DFT results

## tetragonal HfBa2Se4 (I4/mmm, #139), under biaxial strain of +1.5% in the (001) plane
HSE06 hybrid DFT results
calculated energy band gap: 1.15 eV

## monoclinic Ni10PtFe (C2/m, #12), under uniaxial strain of -0.8% in the [010] direction
HISS results
calculated energy band gap: 0.00 eV

## monoclinic ZnCd3S3Te (Pm, #6), under biaxial strain of +1% in the (010) plane
GGA-PBEsol results
average volume per atom: 25.6 A^3/atom

## gamma-Si3N4 (Fd-3m, #227)
GGA-PBEsol results
calculated smallest valence-to-conduction band gap at the same k-point: 3.314 eV
observed: band gap = 5.05 eV (γ, spinel, direct)